Computed values

At the PET-OMAD-S (machine-learned potential) level, trigonal Au₄Ga₃Sb₃ (space group P3m1, no. 156) shows a K_0 of 84 GPa.
At the PET-OMAD-S (machine-learned potential) level, monoclinic K₂YBiS₄ (space group P2/m, no. 10) shows a K_0 of 42 GPa.
At the MEAM (force field) level, tetragonal CoFe₆Ni₇ (space group P4/mmm, no. 123) shows a K_0 of 183 GPa.
At the PBEsol level, Sc2SbS (space group R-3m) shows a K_0 of 88 GPa.
At the PBEsol level, tetragonal LuFeSi (space group I4/mmm, no. 139) shows a K_0 of 112 GPa.
According to optB88-vdW, tetragonal Rb₂CaMgSb₂ (space group P-4m2, no. 115) has a K_0 of 22 GPa.
At the r2SCAN level, Zr4AsP3 (space group Pm-3m) shows a K_0 of 138 GPa.
At the MACE-MPA-0 (machine-learned potential) level, trigonal Fe₃Pt₂ (space group P-3m1, no. 164) shows a K_0 of 169 GPa.